Simulation summary

r2SCAN+rVV10//rev-vdW-DF2 run on CH2C(C)C(CH2)O adsorbate on Ru(10-11) (remark: the same calculation in rev-vdW-DF2 missed its lab check) finished: formation energy (against CH4(g), H2O(g) and H2(g)) = 4.34 eV